First-principles data

CrSiTe3, 2D slab
functional: PBE
highest spin moment of any atom: 2.996 μB